Calculated properties

- wurtzite AlN, complex formed by an O-on-N substitution and a Ge-on-Al substitution, charge +1, spin 1/2, about Cs symmetry, nucleus: N with 1 Ge at 1.89 Å and 3 Al at 1.90 to 1.93 Å, 1.89 Å from the atom with the most spin, mean of 2 alike: HSE06 (remark: this charge is never the stable one) isotropic part of the nitrogen-14 hyperfine tensor 24.4 MHz, ¹⁴N dipolar HFCC A_dip (A∥ = A_iso + 2A_dip) 4.40 MHz, CQ(¹⁴N) 1.90 MHz, quadrupolar asymmetry parameter ηQ 0.08, spin density integrated over the atom's Voronoi cell 0.086 electrons, site-projected net spin of s character (PAW sphere) 0.009 electrons